- Rh7Ti [Fm-3m], Mg_{Ti}, site fraction 1/4: r²SCAN+SOC (remark: doubtful) substitution energy 1.28 eV
- GeSi3TaW [P4mm], Zr_{W}, site fraction 1/4: PBEsol substitution energy -0.41 eV
- AlAsGa3Sb3 [Pmm2], Si_{Ga} (next to 4 Sb), site fraction 1/12: HSE06 (remark: doubtful: it includes the strain energy of another functional's geometry) substitution energy 1.76 eV
- CdIn2O4 [I41/amd], Y_{Cd}, site fraction 1/4: LDA (remark: doubtful: it includes the strain energy of another functional's geometry) substitution energy -5.06 eV
- LaPd7 [Fm-3m], Y_{La}, site fraction 1/4: HSE06 substitution energy -0.16 eV
- YAlO3 [Pnma], Ti substituting for Al, 1 in 8: HSE06 substitution energy 0.50 eV
- RaSrHfSnO6 [F-43m], Y at the Ra position, 1 in 4: r²SCAN substitution energy 2.35 eV
- Ag3La4Pd [P4/mmm], Cd_{Pd}, site fraction 1/4: HSE06 substitution energy 1.00 eV
- CGe5Si6 [C222], Al_{Si} (next to 1 C), site fraction 1/12: PBEsol (remark: doubtful) substitution energy 0.03 eV
- NiAs-type AlP [P63/mmc], Cr substituting for Al, 1 in 18: HSE06 substitution energy -0.22 eV
- GePd2 [P31m], Ga_{Pd} (11-fold site), site fraction 1/18: HSE06 substitution energy 0.96 eV
- Mo4Nb3W2 [P-3m1], Ag_{Mo} (next to 4 Nb and 4 W), site fraction 1/16: HSE06 substitution energy 2.49 eV